Computed values

Crystal  System  Method  Remark  Thermodynamically stable charge state across the entire band gap of Ge [e]
near-interface O vacancy in GeO₂/Ge(001)  0.9 Å into the amorphous GeO2 from interface 2, at a site bonded to 2 Ge  HISS  one site in one model; shallow levels aren't counted  0.00
interstitial oxygen near the Al₂O₃/Ge(001) heterointerface  6.7 Å into the Ge from interface 2, the lower (001) face of Ge against Al2O3, bonded to 2 Ge at charge 0  r2SCAN meta-GGA  one site in one model; shallow levels aren't counted  0.00